fluorinated silica glass (SiOF) at 7 at.% F (simulated as Si36F8O68), reaction Si-F + H2 → Si-H + HF of one molecule with one Si-F bond, at one 1.59 Å bond picked as typical, with the attacked Si bonded to 1 F and 3 O, and the leaving F to 1 Si, with the molecule beside it, before it reacts by r2SCAN+rVV10 (remark: the glass is a bond-switching model) → distance of the departing fluorine atom from the attacked silicon atom 1.59 Å, distance between the attacked Si and the attacking H of the molecule 4.16 Å, internuclear distance r between the attacking and transferred H atoms of the molecule 0.75 Å, F···H distance (leaving atom to transferred atom) 3.43 Å